Within transition-state theory on r2SCAN+rVV10, the reaction Ru(tmm)(CO)3 → C7H5O3Ru* + H* (by C-H scission, and then H2O leaves to the gas; Ru(tmm)(CO)3 = tricarbonyl(trimethylenemethane)ruthenium) at a full inhibitor layer of butanethiol (bound by BuSH + OH* → C4H9S* + H2O; 5.7 per nm²), less one molecule per cell, on native cobalt oxide, modelled as wurtzite CoO(0001) with 5.7 bridging OH/nm² (A = 1.40 nm², P = 10 Pa) (remark: not checked against measurements; from a constrained structure, not a true saddle; the highest top is that of the by-product's leaving; the true top may be higher; with estimated vibrations) is found to have a log10 of the prefactor of the reaction from the adsorbed state in s⁻¹ at 250 °C of 12.9 and a log10 of the first-order rate constant for reaction of the adsorbed species, in s⁻¹, at 250 °C of -19.7.

The reaction Mo(cht)(CO)3 → Mo(cht)(CO)2* + CO* (Mo(cht)(CO)3 = tricarbonyl(cycloheptatriene)molybdenum) at a full inhibitor layer of acetylacetone (enol) (bound by Hacac → C5H7O2* + ½ H2; 3.4 per nm²) on bare TiN(100) slab (A = 1.78 nm², P = 10 Pa) was studied in transition-state theory on r2SCAN+rVV10 (remark: not checked against measurements; from a constrained structure, not a true saddle; its electronic state is in doubt; the final products' energy is unknown; with estimated vibrations), where its log10 of the net turnover frequency in s⁻¹ at 150 °C, neglecting competing reactions equals -46.1, its log10 of the net turnover frequency in s⁻¹ at 250 °C, neglecting competing reactions equals -37.9 and its log10 of the net turnover frequency in s⁻¹ at 350 °C, neglecting competing reactions equals -32.3.

Within transition-state theory on optB88-vdW//r2SCAN+rVV10, the reaction N-H* + Ru(tmm)(CO)3 → N-Ru(CO)3(tmm·H)* (Ru(tmm)(CO)3 = tricarbonyl(trimethylenemethane)ruthenium) at a full inhibitor layer of octylphosphonic acid (bound by OctPO3H2 + NH2* → PC8H18O3* + NH3; 4.3 per nm²), less one molecule per cell, on amorphous Si3N4 with surface densities of 4.3 NH2 and 4.3 NH per nm² (A = 1.16 nm², P = 10 Pa) (remark: not checked against measurements; a lower path may exist; energies may be too low, as the slab itself rearranged; from a constrained structure, not a true saddle; its edge-sharing tetrahedra may be unusually reactive; one patch of a glass that a learned potential made; the reference layer relaxed to a lower form; the slab has a lower form; with estimated vibrations) is found to have a log10 of the first-order rate constant for reaction of the adsorbed species, in s⁻¹, at 250 °C of -44.5.

Within optB88-vdW//r2SCAN+rVV10, the reaction Ta(NMe2)5 → Ta(NMe2)4* + NMe2* (Ta(NMe2)5 = pentakis(dimethylamido)tantalum) at a full inhibitor layer of butanethiol (bound by BuSH → C4H9S* + ½ H2; 6.1 per nm²), less one molecule per cell, on bare W(110) slab (A = 1.48 nm² per cell) (remark: not checked against measurements; from a constrained structure, not a true saddle; the inhibitors move aside, over an unknown barrier; the reference layer relaxed to a lower form) is found to have an apparent barrier (transition state vs. separated reactants) of 7.26 eV, an ETS − EIS, with the adsorbed state as initial state (IS) of 8.16 eV and an inhibitor-induced shift in transition-state energy (inhibited minus uninhibited surface, each at its best site) of 9.21 eV.